Calculated properties

orthorhombic IrMg$_4$Ca (Pmma, #51); DFT-r2SCAN; average interband ε$_2$ from 800 to 2500 nm 43.1; average C$_{abs}$/V of a small sphere in water (λ = 700–1350 nm) 4.5 μm² per μm³; average C$_{abs}$/V of a small sphere in water (λ = 400–700 nm) 25.5 μm² per μm³
Mg7Pt2Au2 (I4/mmm); DFT-r2SCAN; average interband ε$_2$ from 800 to 2500 nm 42.5; average C$_{abs}$/V of a small sphere in water (λ = 700–1350 nm) 2.82 μm² per μm³; average C$_{abs}$/V of a small sphere in water (λ = 400–700 nm) 19.4 μm² per μm³